First-principles data

1. V_O with added S near the a-SiO2/a-InGaZnO4 interface (model 2), 6.6 Å into the amorphous InGaZnO4 from interface 1: HISS (remark: one site in one model; shallow levels aren't counted) preferred charge state for a Fermi level at the valence band top of amorphous InGaZnO4 2 e, charge state of lowest formation energy at the conduction band minimum of amorphous InGaZnO4 0.00 e
2. an O vacancy with added 2 H near the interface of amorphous Al2O3 on amorphous InGaZnO4, 2.5 Å into the amorphous InGaZnO4 from interface 2: HISS (remark: one site in one model; shallow levels aren't counted; the passivant doesn't stay bonded at the defect; includes a wider rearrangement of the stack) preferred charge state for a Fermi level at the valence band top of amorphous InGaZnO4 4 e, charge state of lowest formation energy at the conduction band minimum of amorphous InGaZnO4 2 e